First-principles data

Formula, Symmetry, Theory, Interband ε2 (3 eV), Interband ε2 (5 eV)
Ru₂Zn₂P, P4/mbm, r2SCAN meta-GGA, 14, 10